{"compound": "chlorine substituting for oxygen in amorphous InGaZnO4 generated with a cooling rate of 270 K/ps", "system": "averaged over sites", "method": "HSE06 (relaxed in HSE06)", "remark": "a learned potential made the glass; not checked against measurements", "reaction energy of filling the O vacancy (negative if favourable) (from ½Cl2, charge 0 when empty and +1 when filled, Fermi level at the conduction band minimum) [eV]": -1.88}
{"compound": "N_O defect in a-Ga-Zn-O (Ga/Zn = 1/5)", "system": "on the site of a host O formerly bound to Zn (1.93 Å), Zn (1.95 Å), Zn (1.95 Å) and Zn (2.02 Å)", "method": "DFT-HSE06", "remark": "a learned potential made the glass; not checked against measurements, and a related check on crystals missed; one site in one model", "reaction energy of filling the O vacancy (negative if favourable) (from ½N2, charge +2 when empty and -1 when filled, Fermi level at the conduction band minimum) [eV]": -1.95}